Relaxed structures from a DFT study of these cases:
- an O vacancy with added N near the interface of orthorhombic Hf0.5Zr0.5O2(100) on amorphous Al2O3
- an O vacancy near the interface of orthorhombic Hf0.5Zr0.5O2(100) on amorphous Al2O3

They can include metastable forms and reference structures, such as a clean host or a free molecule. Learned potentials proposed many of the starting structures, and made any amorphous part.

A periodic cell (Al54Hf25NO180Zr25, charge -3), relaxed in r2SCAN:
285
Lattice="11.3069 0 0 0.0483 11.343 0 0 0 24.4208" pbc="T T T"
O 7.12 3.962 0.008
O 6.19 1.605 0.06
O 1.377 3.405 0.145
O 3.623 8.181 0.111
O 7.543 8.676 0.105
O 4.491 10.776 0.091
O 4.697 4.486 0.203
O 8.626 6.11 0.155
O 10.092 10.064 0.387
O 9.003 2.173 0.508
O 11.132 6.442 0.498
O 1.826 10.986 0.505
Zr 6.426 11.121 0.953
Zr 1.919 1.654 1.132
Zr 4.149 6.392 1.059
Zr 8.868 4.244 1.152
Zr 11.113 8.301 1.245
Hf 5.548 3.053 1.449
Hf 1.083 5.067 1.418
Hf 7.557 7.209 1.507
Hf 3.267 9.738 1.466
Hf 9.886 0.611 1.55
O 3.797 1.835 1.764
O 8.176 10.946 1.945
O 10.663 4.043 2.052
O 1.566 8.606 2.056
O 5.941 6.148 2.208
O 9.447 7.919 2.411
O 0.429 1.135 2.479
O 7.32 3.413 2.535
O 2.806 5.64 2.518
O 5.109 10.217 2.458
O 6.076 1.224 2.672
O 3.882 8.003 2.721
O 1.643 3.4 2.765
O 8.377 5.671 2.788
O 10.578 10.276 2.86
O 0.38 6.431 3.063
O 7.103 8.54 3.089
O 2.661 10.951 3.101
O 9.407 1.767 3.198
O 4.884 3.938 3.197
Zr 4.373 0.646 3.734
Zr 8.811 9.661 3.724
Zr 11.163 2.895 3.789
Zr 2.132 7.44 3.797
Zr 6.596 5.14 3.882
Hf 7.574 1.853 4.074
Hf 3.088 4.089 4.12
Hf 9.892 6.378 4.08
Hf 5.344 8.665 4.101
Hf 0.821 10.905 4.101
O 3.188 2.026 4.596
O 10.017 4.348 4.631
O 0.963 8.868 4.629
O 7.726 11.128 4.597
O 5.444 6.624 4.673
O 0.157 1.285 5.103
O 2.421 5.832 5.11
O 9.228 8.107 5.082
O 4.7 10.402 5.106
O 6.954 3.538 5.162
O 5.813 1.315 5.335
O 1.333 3.553 5.394
O 8.111 5.846 5.372
O 3.569 8.137 5.372
O 10.395 10.375 5.426
O 8.859 2.028 5.798
O 4.368 4.302 5.816
O 11.15 6.575 5.779
O 6.643 8.857 5.776
O 2.104 11.091 5.809
Zr 1.982 1.792 6.433
Zr 8.762 4.097 6.428
Zr 4.234 6.384 6.432
Zr 11.018 8.64 6.421
Zr 6.528 10.924 6.414
Hf 9.998 0.623 6.726
Hf 0.985 5.154 6.728
Hf 7.777 7.445 6.737
Hf 5.505 2.872 6.758
Hf 3.252 9.704 6.758
O 6.097 6.271 7.223
O 3.816 1.724 7.285
O 10.605 4.002 7.264
O 1.543 8.572 7.277
O 8.355 10.795 7.257
O 0.47 1.124 7.691
O 7.269 3.441 7.731
O 2.746 5.68 7.689
O 9.552 7.949 7.752
O 5.041 10.195 7.762
O 6.238 1.15 7.962
O 1.634 3.401 8.044
O 8.465 5.691 7.982
O 3.91 7.969 8.007
O 10.662 10.22 8.049
O 9.421 1.815 8.426
O 0.392 6.289 8.415
O 7.171 8.541 8.433
O 4.905 3.997 8.475
O 2.667 10.78 8.485
Zr 6.629 5.198 9.02
Zr 2.139 7.379 9.04
Zr 4.476 0.51 9.098
Zr 11.136 2.861 9.056
Zr 8.858 9.728 9.115
Hf 0.856 10.772 9.34
Hf 7.645 1.879 9.397
Hf 3.127 3.94 9.411
Hf 9.922 6.401 9.358
Hf 5.384 8.671 9.444
O 5.405 6.576 9.829
O 0.899 8.77 9.905
O 7.885 11.262 9.927
O 3.182 1.937 9.97
O 10.073 4.369 9.959
O 0.221 1.185 10.23
O 2.443 5.7 10.23
O 7.071 3.629 10.302
O 9.322 8.116 10.404
O 8.093 5.912 10.54
O 5.724 1.48 10.631
O 4.478 10.315 10.623
O 1.292 3.467 10.725
O 3.48 8.047 10.687
O 10.313 10.438 10.706
O 6.823 8.924 11.013
O 11.176 6.586 11.119
O 8.929 2.037 11.173
O 4.352 4.263 11.197
O 2.01 10.847 11.277
Zr 1.832 1.496 11.537
Zr 6.387 10.928 11.518
Zr 8.63 4.147 11.648
Zr 4.112 6.296 11.631
Zr 11.064 8.756 11.725
Hf 0.819 5.05 11.881
Hf 7.934 7.39 11.954
Hf 5.286 2.74 12.217
Hf 3.465 9.534 12.221
Hf 9.903 0.527 12.271
O 5.912 6.863 12.342
O 10.457 4.15 12.644
O 8.287 10.687 12.692
O 3.351 1.992 12.769
O 2.358 5.92 12.758
O 0.302 1.637 12.94
O 7.052 3.428 12.929
O 1.51 8.531 12.856
O 9.734 7.924 13.044
O 8.296 5.665 13.078
O 5.988 1.059 13.17
O 11.124 10.364 13.175
O 3.813 7.695 13.456
N 5.52 9.834 13.466
O 9.336 2.024 13.94
Al 10.906 2.993 13.929
O 1.324 3.88 13.933
Al 7.424 9.694 13.874
Al 5.576 7.733 13.95
O 7.43 7.965 14.002
O 2.905 10.455 13.975
O 4.37 3.802 14.124
Al 2.08 7.164 14.074
Al 2.842 2.92 14.182
Al 1.214 9.914 14.245
Al 7.813 2.783 14.36
O 0.305 6.425 14.521
Al 7.666 5.851 14.715
Al 10.142 7.479 14.75
Al 6.15 0.437 14.792
O 5.884 6.036 14.793
Al 4.269 9.928 15.083
Al 4.452 5.139 15.212
O 1.667 8.428 15.337
O 7.564 10.641 15.316
O 7.992 4.203 15.414
Al 0.915 4.985 15.407
O 2.749 5.795 15.406
O 6.87 1.871 15.494
O 2.373 2.17 15.608
O 10.752 3.9 15.577
O 5.227 8.415 15.604
O 10.175 8.983 15.632
O 0.835 10.993 15.7
O 8.962 6.561 15.767
O 4.905 0.074 15.909
Al 1.694 0.941 16.527
Al 9.303 4.065 16.604
O 3.275 9.906 16.616
Al 11.088 9.976 16.671
Al 8.277 10.298 16.887
O 4.458 4.853 16.97
Al 2.24 8.619 16.994
Al 6.136 8.142 17.068
Al 7.293 1.972 17.175
O 9.043 2.375 17.201
O 1.152 5.202 17.246
O 7.876 8.639 17.335
O 6.668 6.453 17.447
Al 2.918 5.63 17.456
O 9.85 10.959 17.457
Al 8.599 6.896 17.625
Al 4.326 11.01 17.551
O 7.368 0.294 17.779
O 0.494 1.45 17.757
O 3.093 7.343 17.817
O 2.781 0.644 17.9
Al 5.965 4.848 17.902
O 0.786 9.187 17.912
O 6.451 3.189 17.993
O 8.956 5.083 18.007
O 5.381 9.433 17.98
Al 10.118 1.289 18.09
O 10.343 7.131 18.306
Al 0.222 5.829 18.62
O 5.076 0.318 19.021
Al 1.635 1.08 19.201
O 3.101 5.316 19.302
Al 0.063 8.316 19.339
Al 6.903 0.081 19.473
O 1.215 6.961 19.538
Al 4.994 9.205 19.643
O 10.137 2.063 19.727
O 5.856 4.954 19.669
O 7.976 6.824 19.744
O 1.644 2.826 19.779
O 10.829 4.699 19.778
Al 3.059 7.21 19.761
Al 9.022 5.136 19.948
O 4.985 7.467 19.884
O 3.222 9.192 19.862
O 0.533 11.197 20.022
O 8.697 0.119 20.169
Al 3.026 3.865 20.25
O 9.847 8.902 20.153
O 4.428 2.833 20.315
O 8.118 3.684 20.322
Al 6.314 6.462 20.344
O 6.774 1.619 20.38
Al 0.027 3.154 20.395
Al 6.263 3.372 20.408
O 6.393 10.011 20.382
O 2.774 0.54 20.53
Al 4.457 1.083 20.462
Al 8.562 1.937 20.646
Al 10.232 10.6 20.674
Al 2.056 10.237 20.759
O 0.843 8.925 20.993
Al 8.909 7.697 21.144
O 9.323 5.986 21.566
O 3.055 7.153 21.817
O 2.492 4.282 21.941
O 5.006 0.307 21.99
O 7.754 8.716 22.044
O 0.171 2.724 22.106
O 6.428 6.265 22.08
Al 6.33 10.308 22.123
O 6.189 3.541 22.241
O 8.706 2.063 22.415
O 0.47 6.342 22.441
Al 0.277 8.102 22.423
O 2.79 10.088 22.426
O 10.312 10.556 22.427
Al 2.129 5.891 22.65
O 5.304 8.897 22.566
Al 3.601 8.545 22.806
Al 1.751 2.963 22.899
O 9.873 7.978 22.903
Al 3.634 0.138 23.115
Al 6.604 7.787 23.117
Al 7.227 2.511 23.336
Al 10.057 5.989 23.293
O 2.716 1.599 23.368
Al 10.156 2.454 23.433
Al 6.043 4.991 23.391
Al 8.859 9.579 23.417
O 7.444 10.872 23.399
O 10.032 4.214 23.762
O 0.828 8.922 23.841
Al 0.261 10.666 23.83
O 11.146 1.087 24.225
O 5.918 6.692 24.327
O 2.422 5.836 24.376

A periodic cell (Al54Hf25NO180Zr25, charge -3), relaxed in r2SCAN:
285
Lattice="11.3069 0 0 0.0483 11.343 0 0 0 24.4208" pbc="T T T"
O 7.117 3.965 0.028
O 6.188 1.603 0.069
O 1.378 3.411 0.143
O 3.617 8.181 0.116
O 7.54 8.669 0.099
O 4.482 10.771 0.095
O 4.691 4.479 0.213
O 8.625 6.111 0.157
O 10.083 10.065 0.376
O 8.979 2.172 0.495
O 11.131 6.45 0.503
O 1.818 10.986 0.505
Zr 6.417 11.122 0.97
Zr 1.912 1.661 1.141
Zr 4.149 6.395 1.069
Zr 8.864 4.252 1.162
Zr 11.107 8.314 1.248
Hf 1.081 5.073 1.425
Hf 5.544 3.049 1.463
Hf 7.559 7.216 1.517
Hf 3.261 9.74 1.478
Hf 9.879 0.614 1.559
O 3.796 1.833 1.773
O 8.179 10.942 1.946
O 10.663 4.037 2.05
O 1.565 8.595 2.053
O 5.943 6.154 2.212
O 9.448 7.922 2.418
O 0.427 1.138 2.498
O 2.803 5.649 2.531
O 5.102 10.224 2.474
O 7.318 3.42 2.557
O 6.082 1.23 2.678
O 3.889 8.006 2.723
O 1.647 3.405 2.762
O 8.381 5.677 2.792
O 10.587 10.276 2.85
O 0.379 6.421 3.08
O 7.099 8.543 3.099
O 2.651 10.949 3.112
O 9.399 1.766 3.208
O 4.878 3.945 3.21
Zr 4.361 0.659 3.736
Zr 8.812 9.669 3.73
Zr 11.161 2.903 3.793
Zr 2.13 7.449 3.804
Zr 6.596 5.141 3.886
Hf 7.565 1.856 4.091
Hf 3.078 4.099 4.128
Hf 9.892 6.379 4.091
Hf 5.339 8.677 4.11
Hf 0.811 10.914 4.113
O 3.162 2.043 4.602
O 9.995 4.347 4.636
O 0.942 8.875 4.628
O 7.7 11.133 4.594
O 5.441 6.632 4.681
O 0.155 1.301 5.141
O 2.425 5.847 5.141
O 9.226 8.112 5.094
O 4.693 10.417 5.134
O 6.946 3.549 5.197
O 5.804 1.337 5.349
O 1.31 3.587 5.388
O 8.106 5.855 5.379
O 3.571 8.158 5.376
O 10.369 10.399 5.413
O 8.852 2.022 5.825
O 4.368 4.305 5.83
O 11.146 6.572 5.8
O 6.643 8.858 5.794
O 2.096 11.089 5.83
Zr 1.958 1.813 6.42
Zr 8.754 4.095 6.431
Zr 4.234 6.387 6.422
Zr 11.017 8.655 6.413
Zr 6.513 10.929 6.405
Hf 0.978 5.162 6.747
Hf 7.773 7.434 6.733
Hf 9.993 0.62 6.75
Hf 5.5 2.883 6.767
Hf 3.269 9.719 6.766
O 6.098 6.259 7.245
O 3.81 1.712 7.273
O 10.608 4.004 7.282
O 1.568 8.57 7.27
O 8.353 10.816 7.284
O 2.763 5.647 7.744
O 0.485 1.103 7.77
O 7.277 3.415 7.793
O 9.546 7.942 7.764
O 5.081 10.193 7.82
O 6.182 1.158 8.023
O 1.633 3.399 8.045
O 8.467 5.678 7.999
O 3.926 7.966 8.011
O 10.691 10.198 8.027
O 9.407 1.792 8.476
O 4.9 4.003 8.489
O 0.394 6.312 8.455
O 7.179 8.522 8.452
O 2.694 10.812 8.506
Zr 6.627 5.185 9.026
Zr 2.136 7.427 9.019
Zr 4.406 0.601 9.056
Zr 11.114 2.884 9.054
Zr 8.851 9.735 9.085
Hf 0.833 10.859 9.328
Hf 7.615 1.879 9.43
Hf 3.093 4.059 9.368
Hf 9.898 6.41 9.358
Hf 5.399 8.633 9.42
O 5.384 6.577 9.839
O 3.189 2.001 9.912
O 0.959 8.839 9.92
O 7.752 11.213 9.94
O 10.049 4.386 9.978
O 2.442 5.789 10.278
O 0.165 1.229 10.365
O 6.967 3.608 10.402
O 9.334 8.129 10.426
O 4.777 10.37 10.528
O 8.068 5.917 10.567
O 10.343 10.453 10.635
O 5.736 1.384 10.721
O 1.331 3.528 10.731
O 3.564 8.145 10.703
O 6.818 8.931 11.005
O 8.878 2.069 11.169
O 4.348 4.311 11.205
O 11.154 6.623 11.192
O 2.145 10.947 11.229
Zr 1.908 1.588 11.537
Zr 4.129 6.364 11.64
Zr 8.654 4.201 11.676
Zr 11.101 8.779 11.657
Zr 6.544 10.922 11.752
Hf 0.862 5.098 11.915
Hf 7.911 7.468 11.963
Hf 5.396 2.853 12.126
Hf 10.039 0.644 12.157
Hf 3.531 9.668 12.184
O 5.948 6.863 12.37
O 10.504 4.146 12.639
O 3.506 1.993 12.738
O 8.496 10.675 12.693
O 2.416 5.966 12.785
O 1.511 8.547 12.838
O 0.396 1.655 12.973
O 7.056 3.65 12.982
O 8.451 5.785 13.123
O 9.702 8.12 13.123
O 11.122 10.383 13.132
O 6.52 1.228 13.203
N 5.33 10.171 13.345
O 3.874 7.812 13.452
O 9.372 2.006 13.844
Al 10.929 2.987 13.934
O 1.398 3.878 13.937
Al 5.685 7.809 13.945
O 7.426 8.267 13.854
O 2.839 10.481 13.958
O 4.417 3.83 14.137
Al 2.138 7.218 14.062
Al 8.705 9.529 14.076
Al 7.714 2.538 14.216
Al 2.929 2.886 14.173
Al 1.193 9.912 14.196
O 0.311 6.372 14.466
Al 6.314 0.203 14.693
Al 7.682 5.62 14.695
Al 10.129 7.302 14.699
O 5.955 6.08 14.803
Al 4.242 9.992 15.021
Al 4.489 5.186 15.2
O 1.588 8.427 15.326
O 7.8 10.543 15.263
O 8.022 4.018 15.366
Al 0.961 4.962 15.389
O 2.785 5.862 15.391
O 10.037 8.996 15.422
O 6.928 1.694 15.516
O 2.394 2.056 15.533
O 5.276 8.509 15.537
O 10.785 3.873 15.574
O 8.9 6.517 15.73
O 0.759 10.955 15.664
O 5.025 0.004 15.878
Al 1.681 0.874 16.494
Al 9.305 3.95 16.591
O 3.251 9.933 16.558
Al 11.014 9.913 16.595
Al 8.206 10.292 16.949
O 4.46 4.869 16.954
Al 6.131 8.134 17.023
Al 2.225 8.638 16.967
Al 7.293 1.936 17.162
O 9.056 2.296 17.245
O 1.176 5.204 17.215
O 7.872 8.605 17.33
Al 2.932 5.658 17.447
O 6.64 6.441 17.453
O 9.824 10.876 17.457
Al 4.357 11.004 17.507
Al 8.555 6.839 17.627
O 0.485 1.396 17.731
O 7.325 0.263 17.803
O 3.089 7.372 17.798
O 0.721 9.144 17.836
O 2.792 0.632 17.869
O 6.447 3.173 17.947
Al 5.955 4.822 17.906
O 8.948 5.032 17.965
O 5.361 9.404 17.956
Al 10.121 1.205 18.134
O 10.324 7.108 18.25
Al 0.215 5.814 18.582
O 5.056 0.282 19.031
Al 1.637 1.07 19.167
O 3.103 5.325 19.288
Al 0.036 8.3 19.309
Al 6.888 0.075 19.497
O 1.2 6.958 19.5
Al 4.985 9.204 19.628
O 10.161 2.048 19.742
O 1.65 2.825 19.746
O 10.828 4.69 19.749
O 5.852 4.928 19.672
O 7.978 6.785 19.726
Al 3.048 7.218 19.76
O 3.207 9.186 19.843
Al 9.022 5.113 19.938
O 4.978 7.463 19.882
O 0.521 11.17 19.977
O 8.713 0.115 20.128
O 9.828 8.878 20.132
Al 3.028 3.867 20.237
O 4.425 2.822 20.321
O 8.116 3.667 20.312
Al 6.303 6.447 20.338
O 6.777 1.608 20.389
Al 0.041 3.153 20.39
Al 6.262 3.358 20.447
O 6.389 9.993 20.385
O 2.747 0.534 20.514
Al 4.429 1.069 20.46
Al 8.573 1.929 20.644
Al 2.043 10.227 20.748
Al 10.234 10.574 20.663
O 0.824 8.915 20.97
Al 8.905 7.674 21.145
O 9.325 5.965 21.558
O 3.037 7.159 21.81
O 2.494 4.285 21.928
O 4.982 0.292 21.983
O 7.746 8.692 22.036
O 0.183 2.734 22.103
O 6.419 6.25 22.075
Al 6.307 10.3 22.129
O 6.206 3.524 22.265
O 8.719 2.057 22.409
O 0.468 6.337 22.438
Al 0.274 8.097 22.415
O 2.778 10.084 22.415
O 10.312 10.552 22.413
O 5.293 8.885 22.567
Al 2.127 5.889 22.653
Al 3.589 8.543 22.813
Al 1.76 2.969 22.902
O 9.868 7.97 22.886
Al 3.619 0.131 23.126
Al 6.597 7.774 23.115
Al 10.056 5.986 23.296
O 2.715 1.6 23.364
Al 7.262 2.501 23.375
Al 10.163 2.458 23.432
Al 6.039 4.981 23.404
Al 8.846 9.573 23.412
O 7.436 10.864 23.386
O 10.03 4.214 23.766
O 0.82 8.924 23.831
Al 0.254 10.668 23.828
O 11.139 1.09 24.229
O 5.912 6.682 24.325
O 2.422 5.836 24.377

A periodic cell (Al54Hf25NO180Zr25, charge -2, net moment 1 μB), relaxed in r2SCAN:
285
Lattice="11.3069 0 0 0.0483 11.343 0 0 0 24.4208" pbc="T T T"
O 7.115 3.967 0.008
O 6.186 1.607 0.062
O 3.618 8.187 0.111
O 7.53 8.685 0.105
O 4.488 10.78 0.088
O 1.387 3.414 0.15
O 4.692 4.487 0.206
O 8.626 6.117 0.16
O 10.084 10.079 0.381
O 8.996 2.176 0.507
O 11.131 6.458 0.509
O 1.819 10.992 0.514
Zr 6.42 11.119 0.952
Zr 1.91 1.659 1.136
Zr 4.143 6.394 1.055
Zr 8.862 4.247 1.152
Zr 11.104 8.324 1.242
Hf 1.077 5.073 1.419
Hf 5.54 3.05 1.45
Hf 7.554 7.215 1.507
Hf 3.259 9.74 1.467
Hf 9.879 0.616 1.556
O 3.79 1.83 1.775
O 8.171 10.949 1.951
O 10.655 4.045 2.062
O 1.558 8.599 2.062
O 5.936 6.156 2.212
O 9.445 7.92 2.413
O 0.423 1.136 2.496
O 7.311 3.413 2.543
O 2.801 5.643 2.522
O 5.1 10.217 2.462
O 6.07 1.224 2.677
O 3.875 8.004 2.729
O 1.637 3.401 2.767
O 8.373 5.672 2.792
O 10.579 10.271 2.862
O 0.381 6.412 3.091
O 7.099 8.539 3.098
O 2.65 10.94 3.117
O 9.398 1.762 3.214
O 4.875 3.936 3.204
Zr 4.36 0.644 3.734
Zr 8.809 9.655 3.729
Zr 11.157 2.892 3.792
Zr 2.126 7.435 3.802
Zr 6.592 5.13 3.874
Hf 7.562 1.837 4.079
Hf 3.076 4.085 4.119
Hf 9.889 6.365 4.084
Hf 5.337 8.658 4.101
Hf 0.812 10.898 4.113
O 3.164 2.029 4.603
O 10 4.336 4.648
O 0.951 8.86 4.644
O 7.714 11.121 4.605
O 5.441 6.616 4.684
O 0.152 1.28 5.134
O 2.42 5.828 5.132
O 9.227 8.094 5.09
O 4.691 10.394 5.118
O 6.949 3.529 5.181
O 5.796 1.312 5.345
O 1.307 3.564 5.393
O 8.099 5.833 5.377
O 3.571 8.128 5.391
O 10.372 10.372 5.434
O 8.849 2.009 5.827
O 4.371 4.294 5.822
O 11.139 6.557 5.81
O 6.645 8.842 5.787
O 2.099 11.074 5.829
Zr 1.953 1.79 6.417
Zr 8.75 4.079 6.428
Zr 4.234 6.362 6.423
Zr 11.017 8.633 6.428
Zr 6.499 10.905 6.406
Hf 9.969 0.598 6.749
Hf 0.973 5.144 6.739
Hf 7.771 7.418 6.721
Hf 5.504 2.868 6.752
Hf 3.255 9.692 6.769
O 6.093 6.248 7.248
O 3.802 1.714 7.276
O 10.596 3.988 7.297
O 1.554 8.552 7.298
O 8.332 10.797 7.304
O 2.753 5.631 7.724
O 0.46 1.088 7.756
O 7.274 3.393 7.776
O 9.537 7.923 7.766
O 5.061 10.167 7.798
O 6.175 1.138 8.023
O 1.623 3.377 8.049
O 8.469 5.653 7.994
O 3.906 7.94 8.05
O 10.668 10.175 8.052
O 7.167 8.487 8.443
O 9.4 1.769 8.488
O 4.911 3.979 8.469
O 0.4 6.291 8.465
O 2.681 10.813 8.486
Zr 4.4 0.572 9.038
Zr 6.634 5.155 9.023
Zr 11.116 2.859 9.055
Zr 2.146 7.368 9.056
Zr 8.819 9.707 9.112
Hf 0.824 10.852 9.313
Hf 7.606 1.835 9.442
Hf 3.117 4.011 9.357
Hf 9.894 6.398 9.354
Hf 5.406 8.543 9.446
O 3.191 1.971 9.925
O 5.384 6.507 9.851
O 10.097 4.377 10.015
O 1.023 8.84 9.954
O 7.726 11.181 9.975
O 0.188 1.213 10.346
O 2.484 5.726 10.262
O 6.998 3.577 10.386
O 9.358 8.113 10.433
O 4.751 10.318 10.475
O 8.082 5.894 10.551
O 5.728 1.341 10.725
O 1.323 3.49 10.718
O 10.348 10.429 10.654
O 3.597 8.025 10.801
O 6.872 8.892 10.96
O 8.902 2.032 11.175
O 4.377 4.215 11.182
O 11.151 6.623 11.175
O 2.146 11.004 11.171
Zr 1.909 1.62 11.569
Zr 8.63 4.174 11.664
Zr 4.133 6.202 11.742
Zr 11.124 8.754 11.667
Zr 6.468 10.812 11.773
Hf 0.768 5.04 11.887
Hf 7.925 7.436 11.98
Hf 3.396 9.644 12.065
Hf 10.027 0.615 12.158
Hf 5.381 2.747 12.19
O 5.96 6.867 12.346
O 10.441 4.098 12.673
O 2.271 5.96 12.718
O 8.475 10.697 12.711
O 3.465 2.049 12.804
O 1.629 8.529 12.831
O 0.391 1.623 12.96
O 7.112 3.437 12.993
O 8.401 5.732 13.111
O 11.165 10.344 13.123
O 6.162 0.978 13.226
O 9.749 8.108 13.151
N 5.177 9.724 13.175
O 3.965 7.133 13.844
O 7.479 8.283 13.841
O 9.422 1.956 13.926
O 1.34 3.879 13.901
Al 5.705 7.856 13.914
O 2.858 10.508 13.908
Al 10.963 2.957 13.956
O 4.37 4.073 14.024
Al 2.077 7.107 14.112
Al 8.725 9.552 14.084
Al 2.943 3.049 14.2
Al 1.235 9.93 14.213
Al 7.918 2.727 14.372
O 0.279 6.362 14.498
Al 6.413 0.333 14.837
Al 7.77 5.747 14.758
Al 10.201 7.397 14.772
O 6.097 6.156 14.852
Al 4.273 9.984 14.948
Al 4.437 5.535 15.027
O 1.557 8.432 15.312
O 7.823 10.591 15.276
O 8.133 4.141 15.427
Al 0.92 4.941 15.44
O 2.599 5.762 15.447
O 10.055 9.096 15.435
O 6.991 1.827 15.514
O 5.351 8.575 15.529
O 2.424 2.203 15.572
O 10.804 3.822 15.609
O 0.803 11.02 15.651
O 5.034 0.018 15.822
O 8.976 6.614 15.78
Al 1.699 0.973 16.476
O 3.277 9.924 16.494
Al 11.049 10.006 16.606
Al 9.381 4 16.678
O 4.474 5.067 16.832
Al 6.17 8.172 17.012
Al 2.222 8.666 16.951
Al 8.245 10.335 16.967
Al 7.302 2.011 17.205
O 9.059 2.35 17.296
O 1.1 5.185 17.284
Al 2.885 5.654 17.403
O 7.903 8.666 17.362
O 6.695 6.501 17.485
O 9.846 10.944 17.468
Al 4.355 10.995 17.473
O 0.497 1.452 17.725
Al 8.579 6.9 17.692
O 7.322 0.314 17.773
O 2.792 0.628 17.836
Al 5.907 4.909 17.846
O 3.042 7.378 17.774
O 0.735 9.197 17.834
O 6.407 3.253 17.904
O 5.362 9.427 17.944
O 9.015 5.088 18.017
Al 10.143 1.253 18.163
O 10.338 7.169 18.291
Al 0.198 5.848 18.64
O 5.057 0.307 18.994
Al 1.65 1.089 19.155
O 3.1 5.332 19.255
Al 0.051 8.35 19.319
Al 6.883 0.098 19.474
O 1.203 6.995 19.531
O 5.84 4.967 19.636
Al 4.98 9.224 19.614
O 7.99 6.824 19.742
Al 3.048 7.229 19.725
O 10.165 2.085 19.765
O 1.652 2.836 19.751
O 10.835 4.727 19.827
O 3.203 9.209 19.823
O 4.97 7.486 19.868
Al 9.028 5.141 19.979
O 0.52 11.204 19.966
O 8.709 0.148 20.114
O 9.833 8.918 20.15
Al 3.027 3.889 20.222
O 6.771 1.643 20.348
O 4.423 2.844 20.297
O 8.103 3.697 20.306
Al 6.301 6.474 20.32
Al 4.444 1.09 20.436
Al 0.056 3.175 20.415
Al 6.246 3.399 20.41
O 6.389 10.016 20.366
O 2.763 0.55 20.495
Al 8.563 1.962 20.639
Al 2.053 10.252 20.742
Al 10.234 10.612 20.667
O 0.825 8.959 20.983
Al 8.908 7.708 21.155
O 9.303 5.995 21.59
O 3.038 7.175 21.808
O 2.492 4.3 21.921
O 5.002 0.315 21.966
O 7.741 8.725 22.041
O 0.191 2.736 22.121
O 6.409 6.272 22.062
Al 6.322 10.307 22.113
O 6.185 3.545 22.24
O 8.706 2.078 22.409
O 0.462 6.359 22.442
Al 0.276 8.119 22.414
O 2.789 10.107 22.41
O 10.306 10.588 22.419
Al 2.123 5.907 22.642
O 5.294 8.904 22.563
Al 3.59 8.557 22.804
Al 1.773 2.981 22.904
O 9.869 8.002 22.897
Al 3.642 0.149 23.109
Al 6.59 7.789 23.11
Al 7.228 2.514 23.34
Al 10.058 6 23.304
O 2.725 1.608 23.369
Al 10.162 2.462 23.433
Al 6.038 4.996 23.386
Al 8.848 9.593 23.415
O 7.435 10.881 23.389
O 10.038 4.222 23.772
O 0.823 8.94 23.834
Al 0.256 10.683 23.826
O 11.148 1.1 24.237
O 5.915 6.689 24.322
O 2.417 5.841 24.37
